| Crystal | System | Functional | Remark | Result |
|---|---|---|---|---|
| the reaction CH2NH* → CH2N* + H* on Si-terminated Mo3Si(110) | - | harmonic transition-state theory on r²SCAN+rVV10//rev-vdW-DF2 | the same calculation in rev-vdW-DF2 missed its lab check on barriers | log₁₀ of the forward rate constant kf (s⁻¹) at 200 °C -0.3; log₁₀ of the forward rate constant kf (s⁻¹) at 300 °C 2.1; log₁₀ of the forward rate constant kf (s⁻¹) at 400 °C 3.8; log₁₀(k_−1/s⁻¹), reverse step, per site with θ = 1 for each reacting adsorbate, T = 300 °C 2.9; log10 γ at 300 °C, γ = reaction probability per gas-surface collision -0.9 |
| clean (110) facet of W | methoxo(methyl)bis(methylcyclopentadienyl)hafnium adsorbed on a full inhibitor layer of butanethiol (bound by BuSH → C4H9* + S* + ½ H2; 2.7 per nm²), less one molecule per cell,, 1.48 nm² surface unit cell | r²SCAN+rVV10 | not checked against measurements | E_ads of the molecule (negative = bound) -1.11 eV |
| NiCl2(ads) → NiCl(ads) + Cl(ads) on Ni-terminated δ-Ni2Si(100) (axes b < a < c) | - | rev-vdW-DF2 | - | nickel-chlorine distance in the activated complex (bond being broken) 2.87 Å; magnitude of the TS imaginary frequency with the slab atoms held fixed 103 1/cm; q_ads(TS), net Bader charge -0.87 e; ZPE correction to the forward barrier -0.01 eV |
| aminated m-HfO2(001) slab carrying bridge-bonded NH2 (3.8 nm⁻²) and bridge-bonded OH (3.8 nm⁻²) | (dimethylamino)trimethylsilane adsorbed, 1.06 nm² surface unit cell | transition-state theory on rev-vdW-DF2//r²SCAN+rVV10 | not checked against measurements; the slab has a lower form | Ea(molecular desorption, 250 °C) in the Arrhenius rate law 0.49 eV; 150 °C rate constant for desorption as the intact molecule, as log10(k/s⁻¹) 11.5; 250 °C rate constant for desorption as the intact molecule, as log10(k/s⁻¹) 12.7 |